Computed values

Compound, System, Theory, Remark, Result
amorphous oxide with a metal composition of In:Ga:Zn = 3:1:1, "O atom (bonded to 3 In and 1 Zn; 2.86 Å from the defect) at an O vacancy holding two H (charge +2; as one H on metal and a hydroxyl; the missing O was bonded to 3 In and 1 Ga; nearest metals Ga at 1.7 Å, In at 2.3 Å, In at 2.6 Å, In at 2.9 Å and In at 3.3 Å)", r²SCAN, "such values missed their lab check; a learned potential made the glass; the sign means little, as η is near 1", ¹⁷O quadrupolar coupling constant C_Q 3.49 MHz; EFG asymmetry parameter η 0.98
amorphous oxide with a metal composition of In:Ga:Zn = 5:1:3, "O atom (bonded to 4 In; 2.81 Å from the defect) at interstitial H (charge -1; as H on metal; nearest metals In at 2.0 Å, In at 2.1 Å, In at 2.3 Å, Zn at 2.8 Å and Ga at 3.4 Å)", LAK on r2SCAN geometries, such values missed their lab check; a learned potential made the glass; usually not the lowest form at this charge, ¹⁷O quadrupolar coupling constant C_Q -2.78 MHz
amorphous oxide with a metal composition of In:Ga:Zn = 1:3:6, "O atom (bonded to 1 Ga and 2 Zn; 3.73 Å from the defect) at interstitial H (charge -1; as a hydroxyl; nearest metals Zn at 2.5 Å, Zn at 2.5 Å, Zn at 2.6 Å, Zn at 2.8 Å and Zn at 3.0 Å)", LAK on r2SCAN geometries, "such values missed their lab check; a learned potential made the glass; it may ionize in a larger cell; metals trap two of the electrons, and in HSE06 such forms are almost never as stable as charge +1", ¹⁷O quadrupolar coupling constant C_Q 4.92 MHz
a-InGaZnO4 at a low density of 4.75 g/cm³, "O atom (bonded to 2 Ga and 1 Zn at 1.81 to 1.96 Å) (the higher in coupling of 2 such), defect-free, melt-quenched sample 5", r2SCAN with semicore states, such values missed their lab check; a learned potential made the glass, ¹⁷O quadrupolar coupling constant C_Q 5.06 MHz
amorphous oxide with a metal composition of In:Ga:Zn = 1:1:2, "O atom (bonded to 3 In and 1 Zn; 3.38 Å from the defect) at interstitial H (charge -1; as a hydroxyl; nearest metals Ga at 2.3 Å, Zn at 2.4 Å, Zn at 2.5 Å, Ga at 2.6 Å and In at 2.8 Å)", r²SCAN, "such values missed their lab check; a learned potential made the glass; metals trap two of the electrons, and in HSE06 such forms are almost never as stable as charge +1; includes a lasting rearrangement of the glass", ¹⁷O quadrupolar coupling constant C_Q -1.41 MHz; EFG asymmetry parameter η 0.52
amorphous oxide with a metal composition of In:Ga:Zn = 2:1:1, "O atom (bonded to 3 In at 2.01 to 2.13 Å), defect-free, melt-quenched sample 7", r2SCAN with semicore states, such values missed their lab check; a learned potential made the glass, ¹⁷O quadrupolar coupling constant C_Q 4.77 MHz
amorphous oxide with a metal composition of In:Ga:Zn = 1:2:1, "O atom (bonded to 2 In and 1 Ga; 3.38 Å from the defect) at interstitial H (charge -1; as a hydroxyl; nearest metals Ga at 2.5 Å, Ga at 2.6 Å, Ga at 2.9 Å, Ga at 3.0 Å and Zn at 3.2 Å)", LAK on r2SCAN geometries, "such values missed their lab check; a learned potential made the glass; metals trap two of the electrons, and in HSE06 such forms are almost never as stable as charge +1", ¹⁷O quadrupolar coupling constant C_Q 4.61 MHz
amorphous In-Ga-Zn oxide (In:Ga:Zn = 3:1:2), "O atom (bonded to 1 In, 1 Ga and 1 Zn at 1.87 to 2.09 Å), defect-free, quenched sample 5", r2SCAN with semicore states, such values missed their lab check; a learned potential made the glass, ¹⁷O quadrupolar coupling constant C_Q 3.80 MHz
amorphous Ga-Zn oxide (Ga:Zn = 1:1), "O atom (bonded to 1 Ga and 2 Zn; 2.97 Å from the defect) (the lower in coupling of 2 such) at an O vacancy holding one H (charge +1; as H on metal; the missing O was bonded to 2 Ga and 2 Zn; nearest metals Zn at 1.8 Å, Zn at 2.0 Å, Ga at 2.5 Å, Zn at 3.0 Å and Ga at 3.0 Å)", HSE06 on r2SCAN geometries, such values missed their lab check; a learned potential made the glass, ¹⁷O quadrupolar coupling constant C_Q 5.11 MHz
amorphous In-Ga-Zn oxide (In:Ga:Zn = 2:1:3), "O atom (bonded to 3 In and 1 Zn; 3.16 Å from the defect) at an O vacancy (charge +2; the missing O was bonded to 1 In and 2 Zn; nearest metals Zn at 2.2 Å, Zn at 2.3 Å, In at 2.4 Å, Zn at 3.1 Å and In at 3.1 Å)", HSE06 on r2SCAN geometries, such values missed their lab check; a learned potential made the glass, ¹⁷O quadrupolar coupling constant C_Q 4.88 MHz
amorphous indium zinc oxide with an atomic In:Zn ratio of 2:1, "O atom (bonded to 4 In at 2.11 to 2.29 Å), defect-free, melt-quenched sample 2", HSE06 on r2SCAN geometries, such values missed their lab check; a learned potential made the glass, ¹⁷O quadrupolar coupling constant C_Q -1.84 MHz
amorphous Ga-Zn oxide (Ga:Zn = 2:1), "O atom (bonded to 1 Ga and 3 Zn at 1.90 to 2.08 Å), defect-free, quenched sample 2", HSE06 on r2SCAN geometries, "such values missed their lab check; a learned potential made the glass; the sign means little, as η is near 1", ¹⁷O quadrupolar coupling constant C_Q -2.66 MHz
amorphous indium gallium oxide with an atomic In:Ga ratio of 1:1, "O atom (bonded to 3 In and 1 Ga; 3.41 Å from the defect) at an O vacancy (charge 0; the missing O was bonded to 3 In and 1 Ga; nearest metals Ga at 1.7 Å, In at 2.0 Å, In at 2.5 Å, In at 2.7 Å and In at 3.2 Å)", HSE06 on r2SCAN geometries, such values missed their lab check; a learned potential made the glass; it may ionize in a larger cell, ¹⁷O quadrupolar coupling constant C_Q 2.18 MHz
amorphous In-Ga-Zn oxide (In:Ga:Zn = 2:1:2), "O atom (neighbours Ga at 1.82 Å (which has 4 O), Ga at 1.85 Å (5 O), Zn at 2.10 Å (5 O); 3.34 Å from the defect) at an O vacancy holding one H (charge +1; as H on metal; the missing O was bonded to 2 In and 2 Zn; nearest metals In at 2.1 Å, In at 2.3 Å, Zn at 2.5 Å, Zn at 3.1 Å and In at 3.7 Å)", LAK on r2SCAN geometries, such values missed their lab check; a learned potential made the glass, ¹⁷O quadrupolar coupling constant C_Q 3.62 MHz; EFG asymmetry parameter η 0.26
amorphous Ga2O3 (a-Ga2O3), "O atom (bonded to 4 Ga; 3.31 Å from the defect) at an O vacancy holding one H (charge +1; as H on metal; the missing O was bonded to 3 Ga; nearest metals Ga at 1.8 Å, Ga at 1.9 Å, Ga at 2.4 Å, Ga at 3.3 Å and Ga at 3.6 Å)", r²SCAN, "such values missed their lab check; a learned potential made the glass; the sign means little, as η is near 1", ¹⁷O quadrupolar coupling constant C_Q 2.66 MHz; EFG asymmetry parameter η 0.97
amorphous In-Ga oxide (In:Ga = 1:5), "O atom (bonded to 3 Ga; 2.38 Å from the defect) at interstitial H (charge +1; as a hydroxyl; nearest metals Ga at 2.3 Å, Ga at 2.4 Å, Ga at 2.5 Å, Ga at 2.8 Å and Ga at 3.4 Å)", r²SCAN, such values missed their lab check; a learned potential made the glass; includes a lasting rearrangement of the glass, ¹⁷O quadrupolar coupling constant C_Q 4.96 MHz; EFG asymmetry parameter η 0.64
amorphous oxide with a metal composition of In:Ga:Zn = 4:2:3, "O atom (neighbours In at 2.08 Å (which has 5 O), In at 2.09 Å (5 O), In at 2.11 Å (4 O); 2.45 Å from the defect) at interstitial H (charge -1; as H on metal; nearest metals In at 1.8 Å, In at 2.2 Å, Zn at 2.4 Å, In at 2.5 Å and In at 3.1 Å)", LAK on r2SCAN geometries, such values missed their lab check; a learned potential made the glass; usually not the lowest form at this charge, ¹⁷O quadrupolar coupling constant C_Q 5.21 MHz; EFG asymmetry parameter η 0.24
amorphous gallium zinc oxide with an atomic Ga:Zn ratio of 5:1, "O atom (bonded to 3 Ga; 2.17 Å from the defect) at an O vacancy holding one H (charge -1; as H on metal; the missing O was bonded to 3 Ga; nearest metals Ga at 1.5 Å, Ga at 1.7 Å, Ga at 2.1 Å, Ga at 3.2 Å and Ga at 3.4 Å)", r²SCAN, "such values missed their lab check; a learned potential made the glass; metals trap two of the electrons, and in HSE06 such forms are almost never as stable as charge +1", ¹⁷O quadrupolar coupling constant C_Q 3.60 MHz; EFG asymmetry parameter η 0.66
amorphous indium zinc oxide with an atomic In:Zn ratio of 1:3, "O atom (neighbours Zn at 2.02 Å (which has 4 O), Zn at 2.04 Å (4 O), Zn at 2.05 Å (4 O), In at 2.20 Å (5 O); 2.07 Å from the defect) at an O vacancy (charge +2; the missing O was bonded to 1 In and 3 Zn; nearest metals Zn at 1.9 Å, In at 2.6 Å, Zn at 2.7 Å, Zn at 2.7 Å and Zn at 3.1 Å)", LAK on r2SCAN geometries, such values missed their lab check; a learned potential made the glass, ¹⁷O quadrupolar coupling constant C_Q -2.90 MHz; EFG asymmetry parameter η 0.41
amorphous oxide with a metal composition of In:Ga:Zn = 2:2:1, "O atom (bonded to 1 In and 2 Ga; 3.12 Å from the defect) at interstitial H (charge +1; as a hydroxyl; nearest metals Ga at 2.3 Å, Ga at 2.5 Å, Ga at 2.6 Å, In at 2.7 Å and In at 3.5 Å)", r²SCAN, such values missed their lab check; a learned potential made the glass; includes a lasting rearrangement of the glass, ¹⁷O quadrupolar coupling constant C_Q 4.99 MHz; EFG asymmetry parameter η 0.74
amorphous indium zinc oxide with an atomic In:Zn ratio of 1:5, "O atom (bonded to 2 In and 2 Zn; 3.08 Å from the defect) at an O vacancy (charge 0; the missing O was bonded to 4 Zn; nearest metals Zn at 1.5 Å, Zn at 1.8 Å, Zn at 2.0 Å, Zn at 2.4 Å and Zn at 3.2 Å)", r²SCAN, "such values missed their lab check; a learned potential made the glass; the sign means little, as η is near 1", ¹⁷O quadrupolar coupling constant C_Q -2.75 MHz; EFG asymmetry parameter η 0.91
amorphous gallium zinc oxide with an atomic Ga:Zn ratio of 1:5, "O atom (bonded to 3 Zn; 3.96 Å from the defect) at interstitial H (charge -1; as H on metal; nearest metals Ga at 1.6 Å, Zn at 2.0 Å, Zn at 2.8 Å, Zn at 2.9 Å and Zn at 3.1 Å)", r²SCAN, such values missed their lab check; a learned potential made the glass; usually not the lowest form at this charge; includes a lasting rearrangement of the glass, ¹⁷O quadrupolar coupling constant C_Q 4.45 MHz; EFG asymmetry parameter η 0.53
amorphous indium zinc oxide with an atomic In:Zn ratio of 1:1, "O atom (bonded to 1 In and 3 Zn; 3.10 Å from the defect) at interstitial H (charge -1; as a hydroxyl; nearest metals In at 2.6 Å, In at 2.6 Å, Zn at 2.7 Å, In at 2.7 Å and In at 2.9 Å)", LAK on r2SCAN geometries, "such values missed their lab check; a learned potential made the glass; it may ionize in a larger cell; metals trap two of the electrons, and in HSE06 such forms are almost never as stable as charge +1; the sign means little, as η is near 1", ¹⁷O quadrupolar coupling constant C_Q -2.48 MHz
amorphous indium gallium oxide with an atomic In:Ga ratio of 3:1, "O atom (bonded to 3 In and 1 Ga at 1.91 to 2.36 Å), defect-free, melt-quenched sample 2", r2SCAN with semicore states, such values missed their lab check; a learned potential made the glass, ¹⁷O quadrupolar coupling constant C_Q -2.92 MHz
amorphous In-Zn oxide (In:Zn = 5:1), "O atom (bonded to 4 In; 3.90 Å from the defect) at an O vacancy (charge +2; the missing O was bonded to 4 In; nearest metals In at 2.1 Å, In at 2.2 Å, In at 2.3 Å, In at 2.3 Å and In at 3.4 Å)", LAK on r2SCAN geometries, such values missed their lab check; a learned potential made the glass; includes a lasting rearrangement of the glass, ¹⁷O quadrupolar coupling constant C_Q -1.31 MHz
amorphous indium zinc oxide with an atomic In:Zn ratio of 1:2, "O atom (bonded to 1 In and 3 Zn at 1.94 to 2.10 Å), defect-free, melt-quenched sample 2", HSE06 on r2SCAN geometries, such values missed their lab check; a learned potential made the glass, ¹⁷O quadrupolar coupling constant C_Q 2.19 MHz